crystal & symmetry & system & functional & volume [Å³/atom] \\
\hline
SnWO5 & Pmc21 & - & PET-OMAD-S (machine-learned potential) & 15.8 \\
CoNi3Si8 & Cmmm & - & GGA-PBE & 13.2 \\
NW2 & P-31m & - & MACE-MPA-0 (machine-learned potential) & 12.5 \\
Hg3SeTe5Zn3 & P3m1 & biaxially strained by +1.5% in the (0001) plane & WC & 30.5 \\